Simulation summary

| crystal | system | functional | remark | E_th (thermochemical, 0 K) [eV] |
|---|---|---|---|---|
| gas-phase ion-pair formation e⁻ + HfCl3(dmp) → HfCl2(dmp)⁺ + Cl⁻ + e⁻ | dmp: 3-dimethylaminopropyl | PBE0-D3(BJ)//ωB97X-D3(BJ) | not checked against measurements | 6.93 |
| WF5⁻ formation through loss of neutral OH in DEA to gaseous WF5(OH) | - | PBE0-D3(BJ)//ωB97X-D3(BJ) | not checked against measurements | 1.81 |
| electron-impact ion-pair formation from gas-phase InCl(NH2)2 yielding InCl(NH2)⁺ and NH2⁻ | - | PBE0-D3(BJ)//ωB97X-D3(BJ) | not checked against measurements | 9.74 |
| gas-phase dissociative ionization e⁻ + CH2(SiMe3)2 → (CH3)3SiCHSi(CH3)3⁺ (rearranged) + H + 2 e⁻ | parent molecule: bis(trimethylsilyl)methane | B2GP-PLYP-D3(BJ)//ωB97X-D3(BJ) | not checked against measurements | 10.18 |
| process GeFI2(g) + e⁻ → GeFI(g) + I⁺(g) + 2e⁻ | - | CCSD(T)//ωB97X-D3(BJ) | not checked against measurements | 11.03 |
| gas-phase dissociative electron attachment e⁻ + SiMe2Cl → SiMe2 + Cl⁻ | - | PBE0-D3(BJ)//ωB97X-D3(BJ) | not checked against measurements | 0.45 |
| CF2Cl⁻ formation through loss of neutral CF3 in DEA to gaseous C2F5Cl | parent molecule: chloropentafluoroethane | ωB97M-V//ωB97X-D3(BJ) | not checked against measurements | 1.94 |
| the gas-phase dissociative electron attachment e⁻ + PH2(OMe) → PH2⁻ + OCH3 | - | r2SCAN-D4//ωB97X-D3(BJ) | not checked against measurements | 1.93 |
| gas-phase ion-pair formation e⁻ + MeOH → OCH3⁺ (rearranged) + H⁻ + e⁻ | parent molecule: methanol | PBE0-D3(BJ)//ωB97X-D3(BJ) | not checked against measurements | 10.98 |
| F-loss channel forming Sn(NH2)2⁻ in DEA to gaseous SnF(NH2)2 | - | PBE0-D3(BJ)//ωB97X-D3(BJ) | not checked against measurements | 3.01 |
| gas-phase ion-pair formation e⁻ + V(OMe)4 → V(OMe)3⁺ + OCH3⁻ + e⁻ | - | r2SCAN-D4//ωB97X-D3(BJ) | not checked against measurements | 8.53 |
| gas-phase dissociative ionization e⁻ + Ta(NtBu)(NH2) → Ta(NH2)⁺ + NtBu + 2 e⁻ | - | PBE0-D3(BJ)//ωB97X-D3(BJ) | not checked against measurements; a ground state's spin is unsure | 12.56 |